With transition-state theory on optB88-vdW//r²SCAN+rVV10, we obtain for the reaction CoCp(CO)2 → Co(C5H5)(CO)* + CO* (CoCp(CO)2 = dicarbonyl(cyclopentadienyl)cobalt) at a full inhibitor layer of butanethiol (bound by BuSH → C4H9S* + ½ H2; 5.7 per nm²) on bare Ru(0001) (1.57 nm² cell, gas at 10 Pa) (remark: not checked against measurements; a spectator ligand has slipped on or left its metal; the inhibitors move aside, over an unknown barrier; the top may be a constrained point on the way into the layer; with estimated vibrations) a log10 of the surface reaction rate constant relative to the adsorbed state, k in s⁻¹, T = 250 °C of -15.8.

Calculations on the reaction Ga(OiPr)2* + F* + iPrOH(g) → Ga(OiPr)3* + HF(g) at a top Ga atom (originally bonded to 3 F and 2 O) on fluorinated β-Ga2O3(010) with 11.6 F/nm² (1.37 nm² cell) with r²SCAN+rVV10 (remark: not checked against measurements; a state may be metastable; the surface is metastable, as it has a lower form) yield a ΔE_rxn for the ligand-uptake step of 0.52 eV.